Simulation summary

ωB97M(2) with measured sublimation enthalpies run on reaction MoCl4(g) + 2 H2O(g) → Mo(s) + O2(g) + 4 HCl(g) (remark: the same calculation in ωB97M-V missed its lab check) finished: enthalpy of reaction at 298 K = 4.56 eV